Task: estimate the r²SCAN+rVV10 result for the etch step (*O)3SiF + HF(g) + H2O(g) → (*O)2SiF2 + *OH + H2O(g) (HF breaking the Si-O back bond, with H2O as the proton's relay) on amorphous SiO2 with a surface OH concentration of 4.1 × 10¹⁴ cm⁻² (at a site where one Si atom starts bonded to F at 1.58, O at 1.60, O at 1.61, O at 1.63 Å, 1.45 nm² cell) (remark: one patch of a glass that a learned potential made; one site of one small amorphous model; the reference surface relaxed to a lower form; the surface is metastable, as it has a lower form).
Answer: lower bound on ν‡, the imaginary frequency at the saddle point 217 cm-1